Task: estimate the LC-ωPBE-D3(BJ)/SMD//B3LYP-D4 result for the aqueous cleavage of the In-O bond of In(OH)2(H2O)-OGa(OH)2(H2O) (a cluster model of an oxide of In, Ga, Zn or Sn, such as IGZO or ITO) by oxalic acid (3 further explicit waters, etchant at 1 mol/L, a path on which the metal first binds the new group) (remark: this method missed its lab check; the metal has fewer neighbors than in many solids, so may react far more easily than its film; the metal may hold too few waters; ωB97M-V's barriers on metals are below measured ones; forms with a further bridge, which can be much lower, were left out).
Answer: ΔG‡ at 25 °C (maximum rise in G from the reactants or any prior minimum) 70.4 kJ/mol and base-10 logarithm of the per-bond Eyring rate in s⁻¹ at 25 °C and an etchant concentration of 1 mol L⁻¹ 0.5

Task: estimate the ωB97M-V/C-PCM//B3LYP-D4 result for the reaction of F⁻(aq) with the low-k SiOCH model cluster SiF3-CH3 that breaks the Si–C bond (4 additional explicit H₂O, etchant at 1 mol L⁻¹, alternative pathway (associative) rather than the lowest found) (remark: this method missed its lab check; a structure keeps a stray imaginary mode).
Answer: ΔG‡ at 25 °C (maximum rise in G from the reactants or any prior minimum) 146.1 kJ/mol

Task: estimate the PBE0-D3(BJ)/SMD//B3LYP-D4 result for the SiON wet-etch step in which F⁻ cleaves the Si-N bond of the model cluster Si(OSiH3)(NH2)2-NHSiH3 in water (3 additional explicit H₂O, etchant at 1 mol L⁻¹, associative reaction path) (remark: this method missed its lab check; ωB97M-V's Si-N barriers are far below those from measured etch rates).
Answer: ΔG‡ at 25 °C (maximum rise in G from the reactants or any prior minimum) 78.1 kJ/mol and base-10 logarithm of the per-bond Eyring rate in s⁻¹ at 25 °C and an etchant concentration of 1 mol L⁻¹ -0.9

Task: estimate the r²SCAN-D4/SMD//B3LYP-D4 result for splitting of SiF3–CH3 (a cluster mimicking low-k organosilica) at the Si–C bond by HF2⁻ under aqueous conditions (1 further explicit water, etchant at 1 mol/L, an alternative to the lowest path found, associative path) (remark: this method missed its lab check; with so few waters the separated reactants lie too high, so the etchant seems too reactive).
Answer: ΔG‡ at 25 °C (maximum rise in G from the reactants or any prior minimum) 110.7 kJ/mol

Task: estimate the DLPNO-CCSD(T)/CBS//B3LYP-D4 plus ωB97M-V/SMD solvation result for the cleavage of the B–O bond in the [BF3-OH]⁻ anion by aqueous HF (3 additional explicit water molecules, 1 M etchant, direct pathway without adduct formation) (remark: this method missed its lab check).
Answer: ΔG‡ at 25 °C (maximum rise in G from the reactants or any prior minimum) 107.0 kJ/mol and base-10 logarithm of the per-bond Eyring rate in s⁻¹ at 25 °C and an etchant concentration of 1 mol L⁻¹ -5.9

Task: estimate the PBE0-D3(BJ)/SMD//B3LYP-D4 result for Si-Si bond cleavage in SiH2(OH)-SiH2OH (a cluster model of silicon) by F⁻ in aqueous solution (3 additional explicit H₂O, etchant at 1 mol L⁻¹, associative reaction path) (remark: this method missed its lab check).
Answer: ΔG‡ at 25 °C (maximum rise in G from the reactants or any prior minimum) 67.4 kJ/mol and base-10 logarithm of the per-bond Eyring rate in s⁻¹ at 25 °C and an etchant concentration of 1 mol L⁻¹ 1.0

Task: estimate the ωB97M-V/SMD//B3LYP-D4 result for the aqueous cleavage of the Si-N bond of Si(NH2)3-N(SiH3)2 (a cluster model of silicon nitride) by OH⁻ with N(CH3)4⁺ (3 further explicit waters, etchant at 1 mol/L, its parts already together, associative path) (remark: this method missed its lab check; ωB97M-V's Si-N barriers are far below those from measured etch rates).
Answer: ΔG‡ at 25 °C (maximum rise in G from the reactants or any prior minimum) 57.0 kJ/mol and log10 of the per-bond transition state theory rate in s⁻¹ at 25 °C with 1 M preformed etchant complex 2.8

Task: estimate the LC-ωPBE-D3(BJ)/SMD//B3LYP-D4 result for the aqueous cleavage of the Si-H bond of Si(OH)3-H by OH⁻ (3 further explicit waters, etchant at 1 mol/L, associative path) (remark: this method missed its lab check).
Answer: ΔG‡ at 25 °C (maximum rise in G from the reactants or any prior minimum) 52.0 kJ/mol and base-10 logarithm of the per-bond Eyring rate in s⁻¹ at 25 °C and an etchant concentration of 1 mol L⁻¹ 3.7

Q: What does PBE0-D3(BJ)/SMD//B3LYP-D4 give for the aqueous oxidation of the Si-Si bond of SiF2-Si on an edge of a ten-atom cage cut from silicon and capped with H, as on a (100) face (a cluster model of silicon) by peracetic acid (extra explicit H2O: 3, etchant: 1 mol/L, reaction type: multistep oxidation) (remark: this method missed its lab check)?
A: The ΔG‡ at 25 °C (maximum rise in G from the reactants or any prior minimum) is 45.8 kJ/mol and the base-10 logarithm of the per-bond Eyring rate in s⁻¹ at 25 °C and an etchant concentration of 1 mol L⁻¹ is 4.8.

Q: What does ωB97M-V/C-PCM//B3LYP-D4 give for the aqueous oxidation of the Si-Si bond of Si(OH)F-Si on an edge of a ten-atom cage cut from silicon and capped with H, as on a (100) face (a cluster model of silicon) by peracetic acid (extra explicit H2O: 3, etchant: 1 mol/L, reaction type: multistep oxidation) (remark: this method missed its lab check)?
A: The ΔG‡ at 25 °C (maximum rise in G from the reactants or any prior minimum) is 88.3 kJ/mol and the base-10 logarithm of the per-bond Eyring rate in s⁻¹ at 25 °C and an etchant concentration of 1 mol L⁻¹ is -2.7.

Task: estimate the DLPNO-CCSD(T)/CBS//B3LYP-D4 plus ωB97M-V/SMD solvation result for the aqueous oxidation of the Si-Si bond of SiHF2-SiH3 (a cluster model of silicon) by HO2⁻ (3 further explicit waters, etchant at 1 mol/L, an alternative to the lowest path found, multistep oxidation) (remark: this method missed its lab check; rough, as a constrained structure stands in for a saddle).
Answer: ΔG‡ at 25 °C (maximum rise in G from the reactants or any prior minimum) 73.6 kJ/mol

Q: What does PBE0-D3(BJ)/SMD//B3LYP-D4 give for the aqueous cleavage of the Ge-O bond of GeH3-OH by H3PO4 (3 further explicit waters, etchant at 1 mol/L, an alternative to the lowest path found, associative path) (remark: this method missed its lab check; rough, as a constrained structure stands in for a saddle; a structure keeps a stray imaginary mode)?
A: The ΔG‡ at 25 °C (maximum rise in G from the reactants or any prior minimum) is 48.9 kJ/mol.

Task: estimate the LC-ωPBE-D3(BJ)/SMD//B3LYP-D4 result for the aqueous cleavage of the Ti-N bond of Ti(NH2)3-NHTi(NH2)3 (a cluster model of a nitrogen-rich nitride of Ti) by HF2⁻ (explicit solvation by 3 further H2O, 1 mol dm⁻³ etchant, mechanism in which the metal first coordinates the new ligand) (remark: this method missed its lab check; the metal has fewer neighbors than in many solids, so may react far more easily than its film; the metal may hold too few waters; ωB97M-V's barriers on metals are below measured ones; forms with a further bridge, which can be much lower, were left out).
Answer: ΔG‡ at 25 °C (maximum rise in G from the reactants or any prior on- or off-path minimum) 53.7 kJ/mol and base-10 logarithm of the per-bond Eyring rate in s⁻¹ at 25 °C and an etchant concentration of 1 mol L⁻¹ 3.4

Task: estimate the r²SCAN-D4/SMD//B3LYP-D4 result for Ge–H bond cleavage in GeF3-H by F⁻ in aqueous solution (3 additional explicit H₂O, etchant at 1 mol L⁻¹, associative reaction path) (remark: this method missed its lab check; ωB97M-V's barriers for Ge and SiGe are far above those from measured etch rates).
Answer: ΔG‡ at 25 °C (maximum rise in G from the reactants or any prior on- or off-path minimum) 82.4 kJ/mol and base-10 logarithm of the per-bond Eyring rate in s⁻¹ at 25 °C and an etchant concentration of 1 mol L⁻¹ -1.6

Task: estimate the r²SCAN-D4/SMD//B3LYP-D4 result for the aqueous cleavage of the Si-O bond of C8H24O4Si4 (SMILES C[Si]1(C)O[Si](C)(C)O[Si:1](C)(C)[O:2][Si](C)(C)O1, between its mapped atoms) by OH⁻ (3 additional explicit H₂O, etchant at 1 mol L⁻¹, associative reaction path) (remark: this method missed its lab check).
Answer: ΔG‡ at 25 °C (maximum rise in G from the reactants or any prior minimum) 87.3 kJ/mol and base-10 logarithm of the per-bond Eyring rate in s⁻¹ at 25 °C and an etchant concentration of 1 mol L⁻¹ -2.5

Task: estimate the ωB97M-V/SMD//B3LYP-D4 result for the aqueous oxidation of the Si-H bond of Si(GeH3)(OH)2-H (a cluster model of SiGe) by H2O2 (3 further explicit waters, etchant at 1 mol/L, multistep oxidation) (remark: this method missed its lab check).
Answer: ΔG‡ at 25 °C (maximum rise in G from the reactants or any prior minimum) 124.2 kJ/mol, base-10 logarithm of the per-bond Eyring rate in s⁻¹ at 25 °C and an etchant concentration of 1 mol L⁻¹ -9.0 and log_10 of the per-bond second-order Eyring rate constant (M⁻¹ s⁻¹) at 25 °C in the dilute limit -9.0

Q: What does ωB97M-V/C-PCM//B3LYP-D4 give for the aqueous cleavage of the Ge-Ge bond of GeH2(GeH3)-GeH3 (a cluster model of germanium) by HO2⁻ (keeping its O-O bond) (3 additional explicit water molecules, 1 M etchant, direct pathway without adduct formation) (remark: this method missed its lab check; ωB97M-V's barriers for Ge and SiGe are far above those from measured etch rates)?
A: The ΔG‡ at 25 °C (maximum rise in G from the reactants or any prior minimum) is 99.4 kJ/mol and the base-10 logarithm of the per-bond Eyring rate in s⁻¹ at 25 °C and an etchant concentration of 1 mol L⁻¹ is -4.6.

Task: estimate the r²SCAN-D4/SMD//B3LYP-D4 result for Ge-Ge oxidation in GeH(SiH3)2-GeH3 (SiGe model cluster) by H2O2(aq) (oxidation in a single elementary step, 1 molar etchant, 3 more waters included explicitly) (remark: this method missed its lab check; B3LYP-D4 and ωB97M-V disagree, so the saddle may be misplaced; ωB97M-V's barriers for Ge and SiGe are far above those from measured etch rates).
Answer: ΔG‡ at 25 °C (maximum rise in G from the reactants or any prior minimum) 115.7 kJ/mol and base-10 logarithm of the per-bond Eyring rate in s⁻¹ at 25 °C and an etchant concentration of 1 mol L⁻¹ -7.5

Task: estimate the LC-ωPBE-D3(BJ)/SMD//B3LYP-D4 result for HF2⁻-induced Si–H bond rupture in Si(SiH3)F2-H (a molecular model of silicon) in aqueous media (3 additional explicit H₂O, etchant at 1 mol L⁻¹, associative reaction path) (remark: this method missed its lab check).
Answer: ΔG‡ at 25 °C (maximum rise in G from the reactants or any prior minimum) 41.0 kJ/mol and base-10 logarithm of the per-bond Eyring rate in s⁻¹ at 25 °C and an etchant concentration of 1 mol L⁻¹ 5.6

Task: estimate the LC-ωPBE-D3(BJ)/SMD//B3LYP-D4 result for the aqueous cleavage of the Si-O bond of Si(OSiH3)3-OH (a cluster model of SiO2) by HCl (3 further explicit waters, etchant at 1 mol/L, its parts already together, an alternative to the lowest path found, associative path) (remark: this method missed its lab check).
Answer: ΔG‡ at 25 °C (maximum rise in G from the reactants or any prior minimum) 81.8 kJ/mol

Task: estimate the r²SCAN-D4/SMD//B3LYP-D4 result for the aqueous cleavage of the Ga-O bond of [Ga(OH)3-OSi(OH)3]⁻ (a cluster model of a silicate of Ga) by acid hydrolysis with H3O⁺ (hydrolysis reaction, 3 additional explicit waters, etchant concentration 1 mol/L) (remark: this method missed its lab check; the metal has fewer neighbors than in many solids, so may react far more easily than its film; the metal may hold too few waters; ωB97M-V's barriers on metals are below measured ones; forms with a further bridge, which can be much lower, were left out).
Answer: ΔG‡ at 25 °C (maximum rise in G from the reactants or any prior minimum) 33.2 kJ/mol and base-10 logarithm of the per-bond Eyring rate in s⁻¹ at 25 °C and an etchant concentration of 1 mol L⁻¹ 7.0

Q: What does r²SCAN-D4/SMD//B3LYP-D4 give for aqueous Si-N scission of Si(NH2)2F-NHSiH3 (SiN cluster model) by 2 HF (explicit solvation by 3 extra waters, 1 molar etchant in preassociated form, associative channel) (remark: this method missed its lab check; probably overstates the barrier, as another protonated group would leave first; ωB97M-V's Si-N barriers are far below those from measured etch rates)?
A: The ΔG‡ at 25 °C (maximum rise in G from the reactants or any prior minimum) is 53.5 kJ/mol and the log10 of the per-bond transition state theory rate in s⁻¹ at 25 °C with 1 M preformed etchant complex is 3.4.

Task: estimate the PBE0-D3(BJ)/SMD//B3LYP-D4 result for the aqueous cleavage of the Ti-N bond of Ti(NH2)3-NHTi(NH2)3 (a cluster model of a nitrogen-rich nitride of Ti) by HCl (reactants plus 3 explicit H2O, preformed etchant complex conc. 1 M, direct non-adduct route) (remark: this method missed its lab check; the metal has fewer neighbors than in many solids, so may react far more easily than its film; the metal may hold too few waters; ωB97M-V's barriers on metals are below measured ones; forms with a further bridge, which can be much lower, were left out).
Answer: ΔG‡ at 25 °C (maximum rise in G from the reactants or any prior minimum) 49.0 kJ/mol and log10 of the per-bond transition state theory rate in s⁻¹ at 25 °C with 1 M preformed etchant complex 4.2

Q: What does LC-ωPBE-D3(BJ)/SMD//B3LYP-D4 give for F⁻-induced Sn–O bond scission in the SnO2 model cluster Sn(OH)3-OSn(OH)3 in water (explicit solvation by 6 further H2O, 1 mol dm⁻³ etchant, mechanism in which the metal first coordinates the new ligand) (remark: this method missed its lab check; rough, as its top isn't a saddle; a lower path may exist; the metal has fewer neighbors than in many solids, so may react far more easily than its film; the metal may hold too few waters; ωB97M-V's barriers on metals are below measured ones; forms with a further bridge, which can be much lower, were left out)?
A: The ΔG‡ at 25 °C (maximum rise in G from the reactants or any prior minimum) is 79.1 kJ/mol and the base-10 logarithm of the per-bond Eyring rate in s⁻¹ at 25 °C and an etchant concentration of 1 mol L⁻¹ is -1.1.

Task: estimate the ωB97M-V/C-PCM//B3LYP-D4 result for HF-induced splitting of GeCl(OH)2-OGeH3 (GeO2 model cluster) at its Ge–O bond with H3O⁺ as co-reactant under aqueous conditions (explicit solvation by 3 extra waters, 1 molar etchant in preassociated form, associative channel) (remark: this method missed its lab check).
Answer: ΔG‡ at 25 °C (maximum rise in G from the reactants or any prior minimum) 49.5 kJ/mol and log10 of the per-bond transition state theory rate in s⁻¹ at 25 °C with 1 M preformed etchant complex 4.1

Task: estimate the PBE0-D3(BJ)/SMD//B3LYP-D4 result for oxidation by aqueous HO2⁻ of the Si–H bond in silicon modeled as a Si(SiH3)3–H cluster (extra explicit H2O: 3, etchant: 1 mol/L, reaction type: multistep oxidation) (remark: this method missed its lab check).
Answer: ΔG‡ at 25 °C (maximum rise in G from the reactants or any prior minimum) 76.1 kJ/mol and base-10 logarithm of the per-bond Eyring rate in s⁻¹ at 25 °C and an etchant concentration of 1 mol L⁻¹ -0.5

Q: What does ωB97M-V/C-PCM//B3LYP-D4 give for the hydrolysis of the Si–C bond of Si(OSiH3)3-CH3 (a low-k organosilicate cluster model) in aqueous solution (associative pathway in pure water, 3 extra explicit H2O) (remark: this method missed its lab check)?
A: The ΔG‡ at 25 °C (maximum rise in G from the reactants or any prior minimum) is 213.2 kJ/mol and the log10 of the Eyring rate constant per bond (s⁻¹) in pure water at 25 °C is -24.5.

Task: estimate the ωB97M-V/SMD//B3LYP-D4 result for the aqueous cleavage of the Si-Si bond of SiH3-SiH3 (a cluster model of silicon) by F⁻ with NH4⁺ (3 further explicit waters, etchant at 1 mol/L, its parts already together, a second alternative to the lowest path found, associative path) (remark: this method missed its lab check).
Answer: ΔG‡ at 25 °C (maximum rise in G from the reactants or any prior minimum) 101.7 kJ/mol

Task: estimate the LC-ωPBE-D3(BJ)/SMD//B3LYP-D4 result for the aqueous oxidation of the Si-B bond of SiH2(OH)-BH3⁻ (a cluster model of boron-doped silicon) by HO2⁻ (alternative path (not the lowest found) via multi-step oxidation, 3 extra explicit waters, 1 M etchant) (remark: this method missed its lab check; continuum solvation is poor at so high a charge).
Answer: ΔG‡ at 25 °C (maximum rise in G from the reactants or any prior minimum) 116.9 kJ/mol

Task: estimate the ωB97M-V/C-PCM//B3LYP-D4 result for the aqueous cleavage of the Ge-N bond of Ge(OH)3-NHGe(OH)3 (a cluster model of the oxidised surface of a nitride of Ge) by HCl (3 further explicit waters, etchant at 1 mol/L, its parts already together, associative path) (remark: this method missed its lab check).
Answer: ΔG‡ at 25 °C (maximum rise in G from the reactants or any prior minimum) 25.6 kJ/mol and log10 of the per-bond transition state theory rate in s⁻¹ at 25 °C with 1 M preformed etchant complex 8.3

Q: What does r²SCAN-D4/SMD//B3LYP-D4 give for the aqueous cleavage of the Si-H bond of Si(OSiH3)3-H (a cluster model of silicon's native oxide) by water (helped by H3PO4) (3 additional explicit H₂O, etchant at 1 mol L⁻¹, associative reaction path) (remark: this method missed its lab check)?
A: The ΔG‡ at 25 °C (maximum rise in G from the reactants or any prior minimum) is 90.3 kJ/mol and the base-10 logarithm of the per-bond Eyring rate in s⁻¹ at 25 °C and an etchant concentration of 1 mol L⁻¹ is -3.0.

Task: estimate the ωB97M-V/SMD//B3LYP-D4 result for the wet chemical oxidation of the Ge-Si bond in SiGe (cluster model GeH(GeH3)2-SiH3) by HO2⁻ in water (alternative path (not the lowest found) via multi-step oxidation, 3 extra explicit waters, 1 M etchant) (remark: this method missed its lab check; ωB97M-V's barriers for Ge and SiGe are far above those from measured etch rates).
Answer: ΔG‡ at 25 °C (maximum rise in G from the reactants or any prior minimum) 50.7 kJ/mol